ordered CuIn0.5Ga0.5SeTe (C2, monoclinic), (1 0 0)-oriented surface, 5.9 Å film by PBEsol -> ionization energy 4.76 eV